Calculated properties

Within r2SCAN+rVV10, W6 cluster adsorbed on graphene (most stable structure that is 3D or stands on the surface) is found to have a minimum W-W interatomic distance in the cluster of 2.44 Å, a distance to the nearest surface C atom of 2.31 Å, a net Bader charge of the cluster of 1.44 e, a cluster net spin magnetic moment from Hirshfeld analysis of 0.0 μ_B and a cluster–substrate binding energy excluding the relaxation of the detached cluster (positive = bound) of 3.81 eV.